DFT results

TiBe3P2 [No. 12]
functional: a learned potential, on a structure that the potential relaxed and DFT didn't
mean atomic volume of the structure optimised with a machine-learned potential and not with DFT: 11.68 Å^3/atom
MLIP formation energy (MLIP-relaxed structure, no DFT relaxation): -0.214 eV/atom
MLIP energy above competing phases (MLIP-relaxed structure, no DFT relaxation): 342 meV per atom

Ta2WCo5B2 [No. 12]
functional: a learned potential, on a structure that the potential relaxed and DFT didn't
mean atomic volume of the structure optimised with a machine-learned potential and not with DFT: 11.21 Å^3/atom
MLIP formation energy (MLIP-relaxed structure, no DFT relaxation): -0.274 eV/atom
MLIP energy above competing phases (MLIP-relaxed structure, no DFT relaxation): 101 meV per atom

MgInAlSiS6 [No. 144]
functional: a learned potential, on a structure that the potential relaxed and DFT didn't
mean atomic volume of the structure optimised with a machine-learned potential and not with DFT: 21.94 Å^3/atom
MLIP formation energy (MLIP-relaxed structure, no DFT relaxation): -1.083 eV/atom
MLIP energy above competing phases (MLIP-relaxed structure, no DFT relaxation): 39 meV per atom

BiSc3Te6 [No. 11]
functional: a learned potential, on a structure that the potential relaxed and DFT didn't
mean atomic volume of the structure optimised with a machine-learned potential and not with DFT: 30.86 Å^3/atom
MLIP formation energy (MLIP-relaxed structure, no DFT relaxation): -1.076 eV/atom
MLIP energy above competing phases (MLIP-relaxed structure, no DFT relaxation): 31 meV per atom

MgB2N2 [No. 166]
functional: a learned potential, on a structure that the potential relaxed and DFT didn't
mean atomic volume of the structure optimised with a machine-learned potential and not with DFT: 7.17 Å^3/atom
MLIP formation energy (MLIP-relaxed structure, no DFT relaxation): -0.701 eV/atom
MLIP energy above competing phases (MLIP-relaxed structure, no DFT relaxation): 364 meV per atom

Ni2AlSi [P63/mmc]
functional: a learned potential, on a structure that the potential relaxed and DFT didn't
mean atomic volume of the structure optimised with a machine-learned potential and not with DFT: 12.06 Å^3/atom
MLIP formation energy (MLIP-relaxed structure, no DFT relaxation): -0.573 eV/atom
MLIP energy above competing phases (MLIP-relaxed structure, no DFT relaxation): 12 meV per atom

ScSi [P63/mmc]
functional: a learned potential, on a structure that the potential relaxed and DFT didn't
mean atomic volume of the structure optimised with a machine-learned potential and not with DFT: 19.96 Å^3/atom
MLIP formation energy (MLIP-relaxed structure, no DFT relaxation): -0.607 eV/atom
MLIP energy above competing phases (MLIP-relaxed structure, no DFT relaxation): 215 meV per atom

BaHf2O5 [No. 65]
functional: a learned potential, on a structure that the potential relaxed and DFT didn't
mean atomic volume of the structure optimised with a machine-learned potential and not with DFT: 14.00 Å^3/atom
MLIP formation energy (MLIP-relaxed structure, no DFT relaxation): -3.709 eV/atom
MLIP energy above competing phases (MLIP-relaxed structure, no DFT relaxation): 109 meV per atom

NaBaV2O6 [No. 123]
functional: a learned potential, on a structure that the potential relaxed and DFT didn't
mean atomic volume of the structure optimised with a machine-learned potential and not with DFT: 11.11 Å^3/atom
MLIP formation energy (MLIP-relaxed structure, no DFT relaxation): -2.596 eV/atom
MLIP energy above competing phases (MLIP-relaxed structure, no DFT relaxation): 137 meV per atom

Li2Cr3NbO8 [No. 9]
functional: a learned potential, on a structure that the potential relaxed and DFT didn't
mean atomic volume of the structure optimised with a machine-learned potential and not with DFT: 10.04 Å^3/atom
MLIP formation energy (MLIP-relaxed structure, no DFT relaxation): -2.463 eV/atom
MLIP energy above competing phases (MLIP-relaxed structure, no DFT relaxation): 49 meV per atom

Bi2Cu2O5 [No. 84]
functional: a learned potential, on a structure that the potential relaxed and DFT didn't
mean atomic volume of the structure optimised with a machine-learned potential and not with DFT: 13.36 Å^3/atom
MLIP formation energy (MLIP-relaxed structure, no DFT relaxation): -0.938 eV/atom
MLIP energy above competing phases (MLIP-relaxed structure, no DFT relaxation): 86 meV per atom

Au2WSe4 [I-42m]
functional: a learned potential, on a structure that the potential relaxed and DFT didn't
mean atomic volume of the structure optimised with a machine-learned potential and not with DFT: 24.91 Å^3/atom
MLIP formation energy (MLIP-relaxed structure, no DFT relaxation): -0.104 eV/atom
MLIP energy above competing phases (MLIP-relaxed structure, no DFT relaxation): 176 meV per atom

HfTaCrB6 [No. 87]
functional: a learned potential, on a structure that the potential relaxed and DFT didn't
mean atomic volume of the structure optimised with a machine-learned potential and not with DFT: 9.51 Å^3/atom
MLIP formation energy (MLIP-relaxed structure, no DFT relaxation): -0.369 eV/atom
MLIP energy above competing phases (MLIP-relaxed structure, no DFT relaxation): 353 meV per atom

RhZrSbSe5 [C2/m]
functional: a learned potential, on a structure that the potential relaxed and DFT didn't
mean atomic volume of the structure optimised with a machine-learned potential and not with DFT: 23.35 Å^3/atom
MLIP formation energy (MLIP-relaxed structure, no DFT relaxation): -0.831 eV/atom
MLIP energy above competing phases (MLIP-relaxed structure, no DFT relaxation): 63 meV per atom

BeB10CAs2 [No. 8]
functional: a learned potential, on a structure that the potential relaxed and DFT didn't
mean atomic volume of the structure optimised with a machine-learned potential and not with DFT: 9.26 Å^3/atom
MLIP formation energy (MLIP-relaxed structure, no DFT relaxation): -0.098 eV/atom
MLIP energy above competing phases (MLIP-relaxed structure, no DFT relaxation): 117 meV per atom

La5Fe9O21 [No. 4]
functional: a learned potential, on a structure that the potential relaxed and DFT didn't
mean atomic volume of the structure optimised with a machine-learned potential and not with DFT: 14.89 Å^3/atom
MLIP formation energy (MLIP-relaxed structure, no DFT relaxation): -2.412 eV/atom
MLIP energy above competing phases (MLIP-relaxed structure, no DFT relaxation): 142 meV per atom